Simulation summary

formula  system  method  remark  net Mo GPC at 200 °C [atoms/nm²]
Mo growth on Mo(110) by thermal ALD, half-cycle A: MoOCl3, half-cycle B: CO  doses: 10 Pa for 2 s then 100 Pa for 10 s, with 5 s purges  a mean-field microkinetic model on optB88-vdW//rev-vdW-DF2 (worse than guessing on published processes)  this model missed its lab check; saturation is unsure, as dense layers rebuild the surface; no growth of Mo, with solid MoO2 favoured; that may be false, as this functional puts deposition too far uphill  0.0068